1. reaction Rh(acac)(cod)* → Rh(acac)* + cod* on Rh(211) precovered with 5.6 CH3 per nm², 1.78 nm² cell, acac: acetylacetonate, cod: 1,5-cyclooctadiene: harmonic transition-state theory on RPBE//rev-vdW-DF2 (remark: the layer rearranges into a higher form than its reference, and a lower one may exist; a lower path may have been missed; DFT didn't follow the whole path; may be too fast, as any rise to the separated fragments isn't counted; the reactant is unbound in this method, so this means little) log10(kf/s⁻¹) at 200 °C -18.1, log10(kf/s⁻¹) at 300 °C -12.8, log10(kf/s⁻¹) at 400 °C -9.0
2. the reaction Sc(MeCp)* → Sc(cyclo[C(CH2)CHCHCHCH])* + H* on Sc/Si-terminated ScSi(010) (axes c < a < b): harmonic transition-state theory on RPBE//rev-vdW-DF2 (remark: the barrier may be too low, as DFT didn't follow the whole path) log10(kf/s⁻¹) at 200 °C 6.9, log10(kf/s⁻¹) at 300 °C 7.8, log10(kf/s⁻¹) at 400 °C 8.5, 300 °C reverse rate constant per site at unit coverages, log10(k/s⁻¹) 5.2
3. the reaction Ru(chd)(CO)3* → Ru(cyclo[CH2CHCHCHCHCH])(CO)3* + H* on Ru(10-15), chd: 1,3-cyclohexadiene: harmonic transition-state theory on r²SCAN+rVV10//rev-vdW-DF2 (remark: the same calculation in rev-vdW-DF2 missed its lab check on barriers; the barrier may be far too high, as the path may not begin at the reactant's lowest pose; it probably has a faster way to split) log10(kf/s⁻¹) at 200 °C 2.2, log10(kf/s⁻¹) at 300 °C 4.0, log10(kf/s⁻¹) at 400 °C 5.2
4. the reaction H2* → 2 H* on Ir(111) precovered with 7.8 Cl per nm², 1.03 nm² cell: harmonic transition-state theory on r²SCAN+rVV10//rev-vdW-DF2 (remark: the same calculation in rev-vdW-DF2 missed its lab check on clean surfaces' barriers; the search may have missed a lower arrangement of the layer; no saddle was found on the path) log10(kf/s⁻¹) at 200 °C 11.6, log10(kf/s⁻¹) at 300 °C 11.9, log10(kf/s⁻¹) at 400 °C 12.2, 300 °C reverse rate constant per site at unit coverages, log10(k/s⁻¹) 11.6, log10 of the reactive sticking probability at 300 °C, assuming no blocking by the layer -0.6
5. Al(C2H5)3* dissociation to Al(C2H5)2* and C2H5* on the Al-terminated RuAl(100) surface at a precoverage of 11.2 F nm⁻², slab area 1.07 × 10⁻¹⁴ cm² per cell: harmonic transition-state theory on rev-vdW-DF2 (remark: this method missed its lab check on clean surfaces' barriers; the layer rearranges into a higher form than its reference, and a lower one may exist; it may split as it lands; may be too fast, as any rise to the separated fragments isn't counted) log10(kf/s⁻¹) at 200 °C 12.1, log10(kf/s⁻¹) at 300 °C 12.2, log10(kf/s⁻¹) at 400 °C 12.3
6. reaction Cu(hfac)(cod)* → Cu(hfac)* + cod* on Al-terminated θ-CuAl2(001) precovered with 1.6 hfac per nm², 1.83 nm² cell, cod: 1,5-cyclooctadiene, hfac: hexafluoroacetylacetonate: harmonic transition-state theory on optB88-vdW//rev-vdW-DF2 (remark: the same calculation in rev-vdW-DF2 missed its lab check on clean surfaces' barriers; the surface itself rearranges; the layer rearranges into a higher form than its reference, and a lower one may exist; an adsorbed state may be short-lived; it may split as it lands; the barrier may be far too high, as the path may not begin at the reactant's lowest pose; may be too fast, as any rise to the separated fragments isn't counted; further bonds break past the saddle) log10(kf/s⁻¹) at 200 °C 0.4, log10(kf/s⁻¹) at 300 °C 2.7, log10(kf/s⁻¹) at 400 °C 4.4
7. surface reaction CNH2* → CNH* + H* on aluminum-terminated D023-ZrAl3(110): harmonic transition-state theory on rev-vdW-DF2 (remark: this method missed its lab check on barriers) log10(kf/s⁻¹) at 200 °C 3.0, log10(kf/s⁻¹) at 300 °C 4.7, log10(kf/s⁻¹) at 400 °C 5.9, 300 °C reverse rate constant per site at unit coverages, log10(k/s⁻¹) 4.0
8. the reaction MoOCl4* + B* → MoOCl3* + BCl* on Mo(321) precovered with 16.2 B per nm², 1.11 nm² cell: harmonic transition-state theory on rev-vdW-DF2 (remark: this method missed its lab check on clean surfaces' barriers; it may split as it lands; the surface itself rearranges; the search may have missed a lower arrangement of the layer; may be too fast, as any rise to the separated fragments isn't counted) log10 of the site-normalized forward rate constant in s⁻¹ at unit coverages, 200 °C -2.7, log10 of the site-normalized forward rate constant in s⁻¹ at unit coverages, 300 °C 0.0, log10 of the site-normalized forward rate constant in s⁻¹ at unit coverages, 400 °C 1.9
9. the reaction Al(CH3)2F* → Al(CH3)F* + CH3* on Al-terminated Ni2Al3(10-11): harmonic transition-state theory on r²SCAN+rVV10//rev-vdW-DF2 (remark: the same calculation in rev-vdW-DF2 missed its lab check on barriers) log10(kf/s⁻¹) at 200 °C 10.1, log10(kf/s⁻¹) at 300 °C 10.4, log10(kf/s⁻¹) at 400 °C 10.7, 300 °C reverse rate constant per site at unit coverages, log10(k/s⁻¹) 7.8, reactive sticking coefficient at 300 °C (log10) 0.0
10. formation of CH3CN* and CH2* from CH3C(CH2)N* on the Si-terminated (111) face of CoSi2 precoated with silicon at 16.1 at./nm², slab area 1.12 × 10⁻¹⁴ cm² per cell: harmonic transition-state theory on RPBE//rev-vdW-DF2 log10(kf/s⁻¹) at 200 °C -7.3, log10(kf/s⁻¹) at 300 °C -3.7, log10(kf/s⁻¹) at 400 °C -1.2, 300 °C reverse rate constant per site at unit coverages, log10(k/s⁻¹) 7.9
11. H* elimination from adsorbed Ni(iPr-amd)2 to give Ni(CH3CH(CH3)NC(CH3)NC(CH3)CH3)(iPr-amd)* on Al/Ni-terminated NiAl(110) precovered with 2.4 CH3/nm², 1.64 nm² cell, iPr-amd: N,N'-diisopropylacetamidinate: harmonic transition-state theory on r²SCAN+rVV10//rev-vdW-DF2 (remark: the same calculation in rev-vdW-DF2 missed its lab check on clean surfaces' barriers; the barrier may be far too high, as the path may not begin at the reactant's lowest pose; the surface itself rearranges; may be too fast, as any rise to the separated fragments isn't counted) log10(kf/s⁻¹) at 200 °C 0.0, log10(kf/s⁻¹) at 300 °C 2.5, log10(kf/s⁻¹) at 400 °C 4.3
12. MoOCl* → MoO* + Cl* on the Mo/Si-terminated (110) surface of tetragonal MoSi2: harmonic transition-state theory on optB88-vdW//rev-vdW-DF2 (remark: the same calculation in rev-vdW-DF2 missed its lab check on barriers) log10(kf/s⁻¹) at 200 °C -6.5, log10(kf/s⁻¹) at 300 °C -3.2, log10(kf/s⁻¹) at 400 °C -0.8, 300 °C reverse rate constant per site at unit coverages, log10(k/s⁻¹) 7.2
13. Ti(CH3)Cl3* + SiI3* → Ti(CH3)Cl2* + SiClI3* on the Si/Ti-terminated C54-TiSi2(131) surface, Miller indices referred to axes a < b < c: harmonic transition-state theory on rev-vdW-DF2 (remark: this method missed its lab check on barriers; the barrier may be far too high, as the top wasn't joined to the reactant; no saddle, as the path falls straight to the products; a reactant or product has no intact minimum) log10 of the site-normalized forward rate constant in s⁻¹ at unit coverages, 200 °C -7.0, log10 of the site-normalized forward rate constant in s⁻¹ at unit coverages, 300 °C -3.5, log10 of the site-normalized forward rate constant in s⁻¹ at unit coverages, 400 °C -1.0
14. reaction SiO* → O* + Si* on Si-terminated Mo3Si(110) precovered with 11.8 O per nm², slab area 1.35 × 10⁻¹⁴ cm² per cell: harmonic transition-state theory on r²SCAN+rVV10//rev-vdW-DF2 (remark: the same calculation in rev-vdW-DF2 missed its lab check on clean surfaces' barriers; the surface itself rearranges; the layer rearranges into a higher form than its reference, and a lower one may exist; the layer has a lower arrangement that the search missed; the barrier may be too high, as the path starts above the reactants' lowest state; the saddle has no imaginary mode on a rigid slab) log10(kf/s⁻¹) at 200 °C -0.5, log10(kf/s⁻¹) at 300 °C 1.8, log10(kf/s⁻¹) at 400 °C 3.5
15. reaction ScCp3* → Sc(cyclo[CCHCHCHCH])Cp2* + H* on Al/Sc-terminated Al3Sc(111) precovered with 2.5 CH3CH(CH2)CH3 per nm², slab area 2.03 × 10⁻¹⁴ cm² per cell: harmonic transition-state theory on RPBE//rev-vdW-DF2 (remark: may be too fast, as any rise to the separated fragments isn't counted; the reactant is unbound in this method, so this means little) log10(kf/s⁻¹) at 200 °C -1.0, log10(kf/s⁻¹) at 300 °C 1.3, log10(kf/s⁻¹) at 400 °C 2.9
16. Rh(CH2CHCH2)(CO)2* → Rh(CH2CHCH)(CO)2* + H* on a RhAl(110) slab (Al/Rh-terminated) with a preadsorbed H coverage of 7.9 nm⁻², slab area 1.01 × 10⁻¹⁴ cm² per cell: harmonic transition-state theory on optB88-vdW//rev-vdW-DF2 (remark: the same calculation in rev-vdW-DF2 missed its lab check on clean surfaces' barriers; may be too fast, as any rise to the separated fragments isn't counted) log10(kf/s⁻¹) at 200 °C -4.4, log10(kf/s⁻¹) at 300 °C -1.3, log10(kf/s⁻¹) at 400 °C 0.9, log10 of the reactive sticking probability at 300 °C, assuming no blocking by the layer -1.1